First-principles data

Compound, Space group, Case, Method, Result, expt.
B1 In1 N2, P-6m2, -, rev-vdW-DF2, mass density 4.186 g/cm3; mean distance to the closest neighbouring atom 1.872 angstrom; a 3.242 angstrom; mean distance d_avg of the 3 nearest atoms from the In site 1.872 angstrom, -
Co (cobalt), Fm-3m, spins alternating (111) planes, DFT-PBE, mass density 9.537 g/cm3; mean distance to the closest neighbouring atom 2.439 angstrom, "Co (α, fcc, Fm-3m): density = 8.7 g/cm³ (high-temperature phase)"
AlBSb2, R3m, -, DFT-PBE, mass density 4.838 g/cm3; mean distance to the closest neighbouring atom 2.405 angstrom; a 4.047 angstrom; lattice constant c 20.42 angstrom; mean radius of the first coordination shell around the antimony site 2.464 angstrom, -
C2 Mo3 N1 Ta3, P3, -, DFT-r2SCAN, mass density 12.33 g/cm3; mean distance to the closest neighbouring atom 2.115 angstrom; a 5.269 angstrom; lattice constant c 4.868 angstrom; mean distance d_avg of the 3 nearest atoms from the Mo site 2.105 angstrom, -